Simulation summary

- orthorhombic CuGaSe2 (Pna21): r²SCAN+rVV10 Wulff-shape surface energy Σγ_hkl A_hkl/ΣA_hkl 0.59 J/m², largest {hkl} Wulff area fraction 28 %, Wulff shape flatness 1.17, formation energy of a 5 nm nanoparticle -0.447 eV/atom
- trigonal GeSiO4 (P3121): DFT-r2SCAN Wulff-shape surface energy Σγ_hkl A_hkl/ΣA_hkl 1.02 J/m², Wulff shape flatness 1.1, elongation ratio of the Wulff shape 1, formation energy of a 5 nm nanoparticle -2.255 eV/atom